LAK on r2SCAN geometries gives an O atom (neighbours Zn at 1.95 Å (which has 4 O), In at 2.06 Å (5 O), In at 2.11 Å (6 O), Zn at 2.25 Å (4 O); 2.61 Å from the defect) at an O vacancy with one H 2.1 Å away (charge -1; as H on metal; the missing O was bonded to 2 In and 2 Zn; the metals nearest to the vacant site are Zn at 1.7 Å, In at 2.0 Å, Zn at 2.3 Å, In at 2.6 Å and Zn at 2.6 Å) in amorphous In-Zn oxide (In:Zn = 1:3) (remark: such values missed their lab check; a learned potential made the glass; it may ionize in a larger cell; metals trap two of the electrons, and in HSE06 such forms are almost never as stable as charge +1) a C_Q(¹⁷O) of -1.96 MHz and a quadrupolar asymmetry of 0.64. HSE06-D3(BJ)//r2SCAN+rVV10 with a ωB97M-V cluster correction predicts that the etch step (*O)3Si(OH) + H2O(g) + H2O(g) → (*O)2Si(OH)2 + *OH + H2O(g) (H2O breaking the Si-O back bond, with a second H2O as the proton's relay) on α-quartz SiO2(10-10) with 7.6 × 10¹⁴ vicinal silanols cm⁻² (simulation cell of 1.31 nm²) (remark: not checked against measurements) has a ΔE_ads of the co-adsorbed reactant pair (negative if favorable) of -1.24 eV, a relative energy of the separated products (separated reactants = 0) of 1.86 eV and a reaction energy from separated reactants to adsorbed products of 1.13 eV. HISS gives the P_Si-V_Si complex in zincblende SiGe (ordered-alloy cell, N↑ − N↓ equivalent to 1 μB with defect charge -2 and 0 μB with defect charge -3) (remark: the same atoms are lower as another defect) a ΔQ in the one-dimensional configuration coordinate diagram (-2/-3) of 2.52 amu^½ Å and a maximum displacement of any atom between the q = -2 and q = -3 geometries of 0.12 Å. r2SCAN+rVV10 gives wurtzite-type AlN with magnesium substituted on 8.33% and titanium on 8.33% of the cation sites ((0001) film, +3% biaxial strain, one Al40Mg4Ti4N48 SQS, lowest-barrier unconstrained switching path found, 48 f.u.) a volume per cation site (TS) of 22.14 Å3, a c/a ratio at the saddle point of 1.501 and a computed band gap (at the transition state) of 1.9 eV. PBEsol on HSE06 geometries predicts that Ca on Zr's site next to Cl on O's site in monoclinic ZrO2 (P21/c) (charge 0, spin 1/2, on the O site with 3 Zr at a mean 2.09 Å, about C1 symmetry, nucleus: Zr with 7 O at 2.05 to 2.25 Å, 4.5 Å from the atom with the most spin) (remark: this charge is never the stable one) has a ⁹¹Zr quadrupole coupling constant CQ of -23.8 MHz and a Voronoi atomic spin population ρ of 0.004 electrons. PBE0-D3(BJ)//ωB97X-D3(BJ) gives the protonolysis reaction VCl4 + (CH3)3CNH2 → V((CH3)3CNH)Cl3 + HCl in the gas phase (remark: the same calculation in ωB97M-V missed its lab check on activation energies) a H(TS) − H(separated reactants) at 298 K on the doublet (S = 1/2) surface of 24.3 kJ mol⁻¹. r2SCAN+rVV10 gives the band of the symmetric C-H stretch of CH3 bonded to Al (one mode per cell) at the reacting site after the step AlMe2(OiPr) → AlMe(OiPr)* + Me* on bare (0001)-oriented Ru (in-plane cell area of 1.0 nm²) (remark: not checked against measurements; the product may have lower forms) an IR band intensity per simulation cell (electric field along the surface normal) of 5.5 km/mol. LAK on r2SCAN geometries gives a Zn atom (bonded to 4 O; to 5 O without the defect; 2.31 Å from the defect) at an O vacancy (charge +2; the missing O was bonded to 2 Ga and 2 Zn; nearest metals Ga at 2.1 Å, Zn at 2.2 Å, Zn at 2.3 Å, Ga at 2.4 Å and In at 3.4 Å) in amorphous phase of InGaZnO4 (3 K/ps quench) (remark: such values missed their lab check; a learned potential made the glass; the sign means little, as η is near 1) a nuclear quadrupole coupling constant C_Q of ⁶⁷Zn of -17.3 MHz. RPBE//r2SCAN+rVV10 predicts that the ligand transfer F* + AlCl(CH3)2 → CH3* + AlFCl(CH3), which hands CH3 to a top In atom (originally bonded to 3 O and 3 F; already with 1 CH3 in place of as many F) on F-terminated bixbyite In2O3(111) (3.4 F nm⁻²) (surface area of 1.78 nm² per cell) (remark: not checked against measurements; the reagent may bind far more strongly at the surface's O) has a reactant adsorption energy before reaction (negative means binding) of -1.15 eV. HSE06 hybrid DFT gives Se replacing one Si atom near the interface of the SiO2/Si(001) stack after H addition (in the silicon, 3.7 Å away from interface 1) (remark: one site in one model) a net magnetic moment (spin only) in charge state 0 of 1 μ_B and a maximum on-site spin moment from Hirshfeld partitioning, on Si, charge state 0 of 0.21 μ_B. RPBE gives Mn on Sc sites at the coincidence-matched interface of Si-terminated 3C-SiC(111) with Al3Sc(111) (one impurity atom per 1.16 nm², near-coincidence match of 4:13 surface cells, in-plane rotation 13.9°, misfit accommodated by straining SiC 4.1% and 4.1%) (remark: not checked against measurements; an idealized interface, with no sites tried inside the SiC) a solute binding energy at the most stable site relative to a substitutional site in bulk Al3Sc, negative if bound of -1.36 eV. ωB97M-V//ωB97X-D3(BJ) gives the gas-phase protolysis Co(tmeda)Cl2 + H2O2 → Co(tmeda)(OOH)Cl + HCl (tmeda: tetramethylethylenediamine) (remark: this method missed its lab check on transition metals' reaction enthalpies) a heat of reaction ΔH at 298 K of 69.3 kJ mol⁻¹, a ΔG_rxn (100 °C, 1 bar) of 74.1 kJ mol⁻¹, a ΔG_rxn (200 °C, 1 bar) of 75.4 kJ mol⁻¹, a ΔG_rxn (300 °C, 1 bar) of 76.5 kJ mol⁻¹ and a ΔG_rxn (400 °C, 1 bar) of 77.5 kJ mol⁻¹. r2SCAN ΔSCF on r2SCAN+rVV10 geometries gives an O atom (bonded to C; O-C 1.18 Å; one of 2 alike) of intact adsorbed dicobalt hexacarbonyl tert-butylacetylene on 0.25 ML O(fcc)/Ir(111)-(2×2) (surface coverage 0.98 nm⁻²) (remark: its lab check passed, but had no case like this; at best metastable, as a reacted form is lower) an EB(O 1s) (EF = 0, calibrated to one experimental line) of 531.10 eV. HSE06-D3(BJ)//r2SCAN+rVV10 predicts that the etch step (*N)2(*NH)Ti(NH2) + HF(g) + H2O(g) → (*N)2(*NH)TiF + H2O(g) + NH3(g) (HF replacing NH2, with H2O as the proton's relay; Ti in place of the reacting Si atom) on β-Si3N4(0001) with 6.0 × 10¹⁴ NH2/cm² and 6.0 × 10¹⁴ NH/cm² (simulation cell of 1.50 nm²) (remark: r2SCAN+rVV10 missed its lab check on barriers; a higher saddle may lie on the way) has an activation energy of the reverse reaction starting from the adsorbed products of 0.83 eV. finite-field PBEsol gives those unreacted Si-H bonds that were held in place (8 per cell) around the step AsH3(g) → AsH2* + H* (at two bonded surface atoms (bare Si and bare Si)) on otherwise H-passivated (110) surface of Si (in-plane cell area of 1.3 nm²) (remark: not checked against measurements; each bond is taken as a local mode) a total stretching-mode intensity IIR before the reaction step (surface-normal field) of 57 km/mol. RPA@PBEsol//r2SCAN+rVV10 gives the reaction HF(g) → HF(surface, split or whole) on GaN(0001) with 1.0 × 10¹⁴ HF/cm² adsorbed on an initial termination of 75% Ga–NH2 and 25% Ga–NH3 (surface area of 1.05 nm² per cell) (remark: not checked against measurements; the polar slab has an unscreened field) a mean ΔE_rxn from zero up to this coverage of -1.52 eV. r2SCAN+rVV10 on r2SCAN geometries predicts that interstitial Mo in a-SiOₓ with stoichiometry parameter x = 1.75 (in charge state +2, EF = (E_VBM + E_CBM)/2, averaged over the most favourable site per cell) (remark: not checked against measurements; the glass is a bond-switching model) has an E_sol (ref. bulk Mo) of 6.46 eV and an incorporation energy relative to an isolated Mo atom of 0.48 eV. harmonic transition-state theory on RPBE//rev-vdW-DF2 gives the reaction CH3CH(CH3)OH* → CH3C(CH3)OH* + H* on Mo(110) precovered with 8.0 Cl per nm² (1.12 nm² cell) (remark: the layer rearranges into a higher form than its reference, and a lower one may exist; the barrier may be too low, as DFT didn't follow the whole path; may be too fast, as any rise to the separated fragments isn't counted) a log10(sr) at 300 °C, with sr the reactive sticking coefficient without blocking by the layer of -23.4. ωB97M-V/SMD//B3LYP-D4 with no outer waters predicts that the aqueous conversion of [As(H2SiO4)(OH)2]⁻ (trigonal pyramidal, singlet, ligand bound by 1 O, protonated at O ×2) to [AsO(H3SiO4)(OH)]⁻ (trigonal pyramidal, singlet, ligand bound by 1 O, protonated at O ×3) (balanced by liquid water; ligand, in any protonation state: silicate) (remark: not checked against measurements) has a standard ΔG at 25 °C of -2.3 kJ mol⁻¹. r2SCAN ΔSCF on r2SCAN+rVV10 geometries predicts that a C atom (in a molecule with no bond to the surface; bonded to 3 H and C; one of 6 alike) of intact adsorbed W(NtBu)2(NMe2)2 on hydroxylated α-Al2O3(0001) surface with 15.3 bridging OH groups per nm² (surface coverage 0.73 nm⁻²) (remark: not checked against measurements) has a core-level C 1s binding-energy shift (relative to C bonded to 3 H and C in gaseous W(NtBu)2(NMe2)2) of -0.76 eV, an initial-state part of the C 1s shift (relative to C bonded to 3 H and C in gaseous W(NtBu)2(NMe2)2) of 0.01 eV and a final-state (screening) part of the C 1s shift (relative to C bonded to 3 H and C in gaseous W(NtBu)2(NMe2)2) of -0.77 eV. r2SCAN ΔSCF gives a Ta atom (bonded to 1 O at 1.77 Å and 5 N at 2.12 to 2.38 Å; bonded to the added O; in the electrode's outer plane) at interstitial O (2.0 Å into the amorphous Al2O3 from the electrode's outer plane) in a stack of amorphous Al2O3 sandwiched between TaN(001) electrodes with 4.8 additional O atoms/nm² (remark: atoms' shifts narrowly missed their lab check; one small model of the interface; the stack has a lower, rebuilt form; includes a wider rearrangement of the stack; atoms move off their sites) a Ta 4f BE shift vs. TaF5(g) (solid from EF, gas from E_vac) of -10.93 eV and a Ta 4f core-level shift (CLS) referenced to the mean binding energy within the electrode in the absence of the defect of 0.81 eV. HSE06 hybrid DFT predicts that the Si_B-Si_B complex in cubic BN (charge +1, spin 1/2, about C2v symmetry, nucleus: N with 4 B at 1.53 to 1.57 Å, 3.92 Å from the atom with the most spin, mean of 2 alike) has a p-projected spin magnetization within the atom's PAW sphere of 0.003 electrons. r2SCAN ΔSCF on r2SCAN+rVV10 geometries gives a C atom (in C5H16NSi2; bonded to 3 H and Si; one of 5 alike) of reacted SiMe3(NHSiMe3) (split into C5H16NSi2 (on Co) and CH3 (on Co)) on adsorbate-free Co (0001) facet (surface coverage 0.68 nm⁻²) (remark: not checked against measurements; other products may be lower) a core-level C 1s binding-energy shift (relative to C bonded to 3 H and Si in gaseous SiMe3(NHSiMe3), after adding the adsorbate-free surface's work function) of -0.93 eV, an initial-state part of the C 1s shift (relative to C bonded to 3 H and Si in gaseous SiMe3(NHSiMe3), after adding the adsorbate-free surface's work function) of 1.21 eV and a final-state (screening) part of the C 1s shift (relative to C bonded to 3 H and Si in gaseous SiMe3(NHSiMe3), after adding the adsorbate-free surface's work function) of -2.14 eV. r2SCAN meta-GGA gives a Zn atom (bonded to 5 O at 1.95 to 2.34 Å) in amorphous In-Ga-Zn oxide (In:Ga:Zn = 3:1:1) (defect-free, quenched sample 6) (remark: such values missed their lab check; a learned potential made the glass) a nuclear quadrupole coupling constant C_Q of ⁶⁷Zn of 21.7 MHz and a quadrupolar asymmetry of 0.61. LAK on r2SCAN geometries gives a Zn atom (bonded to 4 O; 3.62 Å from the defect) at an O vacancy (charge 0; the missing O was bonded to 2 Ga and 2 Zn; nearest metals Ga at 1.2 Å, Ga at 1.6 Å, Zn at 2.4 Å, Zn at 2.4 Å and Zn at 3.4 Å) in amorphous Ga-Zn oxide (Ga:Zn = 1:1) (remark: such values missed their lab check; a learned potential made the glass; the sign means little, as η is near 1) a nuclear quadrupole coupling constant C_Q of ⁶⁷Zn of 12.5 MHz. LAK on r2SCAN geometries gives a Ga atom (bonded to 4 O; to 5 O without the defect; 2.39 Å from the defect) at an O vacancy holding two H (charge +2; as one H on metal and a hydroxyl; the missing O was bonded to 2 In and 2 Ga; nearest metals Ga at 1.8 Å, In at 2.4 Å, Ga at 2.4 Å, In at 2.4 Å and Ga at 3.4 Å) in amorphous In-Ga oxide (In:Ga = 3:1) (remark: such values missed their lab check; a learned potential made the glass) a C_Q(⁷¹Ga) of -18.5 MHz. HSE06 ΔSCF on r2SCAN+rVV10 geometries predicts that a C atom (in C4H10AlO; bonded to H, O and 2 C) of the adsorbed product of the step O-H* + AlMe2(OiPr) → O-AlMe(OiPr)* + CH4 on amorphous HfO2 bearing 6.7 OH groups per square nanometer (surface coverage 0.84 nm⁻²) (remark: its lab check passed, but had no case like this; one small patch, and a learned potential made the glass; the product may have lower forms) has a C 1s binding energy (referenced to the vacuum level of the adsorbate-free surface, calibrated to one measured line) of 291.17 eV. r2SCAN on HSE06 geometries predicts that the Zr_La-H_i complex in A-La2O3 (charge +1, spin 1/2, about C1 symmetry, nucleus: Zr with 5 O at 2.05 to 2.22 Å and 1 H at 2.42 Å, part of the defect, 2.42 Å from the atom with the most spin) (remark: hardly checked against measurements for such a metal; this charge is never the stable one; much of the isotropic part may be the PAW potential's error; the isotropic part is numerically unsure by about 3 MHz; the orbital term is left out, and may be large; the isotropic part lacks core polarization; in a test radical the isotropic part was over 25% off the all-electron value) has an a_iso(⁹¹Zr) of -178 MHz. PBEsol on rescaled r2SCAN geometries (VASP) gives As solute atom at an Ag lattice site, coherent TB on (111), in Ag (Fm-3m) (with respect to the same site in the bulk) (remark: not checked against measurements) a relative energy of the site with local hexagonal stacking at a distance of 0.0 Å from the middle of the fault of -0.037 eV and an E_seg (cubic stacking, 2.4 Å from the fault midplane) of -0.026 eV. r2SCAN meta-GGA gives Li on Mg's site next to a vacancy of O in MgO (Fm-3m) (charge -1) (remark: leaves out electrons in basins with no nucleus) a mean Bader charge on 4 Mg atoms at 2.3 Å from the defect centre of 1.62 e, a mean Bader charge on 4 O atoms at 2.4 Å from the defect centre of -1.67 e, a net Bader charge of one magnesium atom located 3.1 Å from the centre of the defect of 1.67 e, a net Bader charge of one oxygen atom located 3.2 Å from the centre of the defect of -1.66 e, a net Bader charge of one magnesium atom located 3.2 Å from the centre of the defect of 1.62 e and a mean Bader charge on 4 Mg atoms at 3.7 Å from the defect centre of 1.67 e. optB88-vdW//rev-vdW-DF2 gives HI adsorbed on Si-terminated tetragonal WSi2(112) precovered with 4.8 Cl per nm² (1.24 nm² cell) (remark: the same calculation in rev-vdW-DF2 missed its lab check on clean surfaces) an adsorption energy, with more negative values meaning stronger binding of -0.24 eV. r2SCAN meta-GGA predicts that Cl substituting for Si at the coincidence interface of tetragonal MoSi2(110) with O-terminated α-quartz SiO2(0001) (one impurity atom per 1.59 nm², near-coincidence match of 9:7 surface cells, in-plane rotation 19°, misfit accommodated by straining SiO2 4.4% and 4%) (remark: not checked against measurements; an idealized interface, with no sites tried inside the SiO2; the partner has distorted; the solute relaxes over 1 Å off that site) has a solute binding energy at the most stable site relative to a substitutional site in bulk MoSi2, negative if bound of -4.25 eV.